Q: What does r2SCAN give for the (100) surface plane of tetragonal Fe4Ge2Hf (P42/mnm) (t_film = 3.5 Å)?
A: The surface energy is 1.85 J/m².

Task: estimate the optB86b-vdW result for the (101) surface plane of tetragonal Bi4Ni (P4/nbm) (t_film = 9.0 Å) (remark: doubtful: it includes the strain energy of another functional's geometry).
Answer: surface energy 0.54 J/m²